Calculated properties

Crystal	Space group	System	Method	Remark	Formation energy [eV]
La₂Pt₈P	Cm, monoclinic	neutral vacant platinum site (site 5 of 5), 33 atoms per supercell, pure elements as reference	HSE06	doubtful: it includes the strain energy of another functional's geometry	2.22
Ga₄Al₂BP₇	R3m, rhombohedral	neutral vacant gallium site (site 3 of 4), 56 atoms per supercell, pure elements as reference	LDA	doubtful: it includes the strain energy of another functional's geometry	4.25
InAl₅Sb₆	Pm, monoclinic	neutral vacant antimony site (site 6 of 6), 48 atoms per supercell, pure elements as reference	r²SCAN+rVV10	doubtful: it includes the strain energy of another functional's geometry	4.23
ordered In₀.₅Ga₀.₂₅Al₀.₂₅As	I4̄2m, tetragonal	neutral interstitial indium, 40 atoms per supercell, pure elements as reference	PBEsol	doubtful	2.11
LiB₆C	Amm2, orthorhombic	neutral vacant boron site (site 3 of 5), 64 atoms per supercell, pure elements as reference	PBEsol	-	4.99
HfZr₂TaN₄	P3m1, trigonal	neutral vacant hafnium site, 32 atoms per supercell, pure elements as reference	PBEsol	-	2.89
Cd3ZnS3Se	Amm2	neutral S vacancy (next to 3 Cd and 1 Zn), 32-atom cell, from the pure elements	r²SCAN+SOC	doubtful: it includes the strain energy of another functional's geometry	2.55
Ta₃W₃Mo	Cm, monoclinic	neutral vacant tantalum site (site 3 of 3), 28 atoms per supercell, pure elements as reference	vdW-DF-cx	doubtful: it includes the strain energy of another functional's geometry	4.24